DFT results

r2SCAN+rVV10 gives one Cl2 molecule in Si27C18O45H54 model of porous organosilicate glass (SiCOH) with two methyls for every three silicon atoms (saddle-point configuration at one amorphous cell's bottleneck, nearest atom 2.71 Å from the bottleneck center in the gas-free matrix, minimum penetrant–matrix distance Cl–H 2.78 Å) (remark: the glass is a bond-switching model; for the intact gas, which may also react with the glass; what the saddle joins is unconfirmed; the barrier is only a lower bound for its path) a highest harmonic vibrational wavenumber of the guest in the rigid glass of 540 1/cm, a 2nd highest harmonic normal-mode frequency of the gas species with the glass network fixed of 110 1/cm, a rigid-host harmonic frequency ω of guest mode 3 (in descending order of frequency) of 80 1/cm, a 4th highest harmonic vibrational wavenumber of the guest in the rigid glass of 80 1/cm and a 5th highest harmonic vibrational wavenumber of the guest in the rigid glass of 60 1/cm.
r2SCAN+rVV10 gives one NH3 molecule in densified vitreous SiO2 (static geometry at the minimum-energy site of one simulation cell, centre 2.37 Å from the closest atom of the guest-free glass, closest contact N···Si = 2.05 Å) (remark: the glass is a bond-switching model) a 7th highest harmonic vibrational wavenumber of the guest in the rigid glass of 760 1/cm, a 8th highest harmonic vibrational wavenumber of the guest in the rigid glass of 710 1/cm, a 9th highest harmonic vibrational wavenumber of the guest in the rigid glass of 370 1/cm, a 10th highest harmonic vibrational wavenumber of the guest in the rigid glass of 240 1/cm, a 11th highest harmonic vibrational wavenumber of the guest in the rigid glass of 200 1/cm and a 12th highest harmonic vibrational wavenumber of the guest in the rigid glass of 130 1/cm.